Computed values

Calculations on a slab cut parallel to the (11-20) plane of InGaNAs (ca. 7 Å thick, in the ordered crystal's own setting, outermost As sites occupied by P) with GGA-PBEsol yield an IP of 4.62 eV.